N2O* dissociation to NO* + N* on CH2CHCH2/Ir(111) with 2.9 CH2CHCH2 species/nm², simulation cell of 1.03 nm² in the surface plane by RPBE//rev-vdW-DF2 (remark: the barrier may be far too high, as the path may not begin at the reactant's lowest pose; the reactant is unbound in this method, so this means little) -> activation barrier relative to the adsorbed reactant 0.87 eV
elementary step Si2H6* → SiH3SiH2* + H* on Cl-covered Rh(211) with 5.6 preadsorbed Cl atoms per nm², simulation cell of 1.07 nm² in the surface plane by r2SCAN+rVV10//rev-vdW-DF2 (remark: the same calculation in rev-vdW-DF2 missed its lab check on clean surfaces' barriers; an adsorbed state may be short-lived; only a state on top of the layer, and a chemisorbed one may have been missed; it may split as it lands; the saddle has no imaginary mode on a rigid slab; the saddle is mainly another motion than the bond's breaking; the slab's lower magnetic state isn't used) -> activation barrier relative to the adsorbed reactant 0.06 eV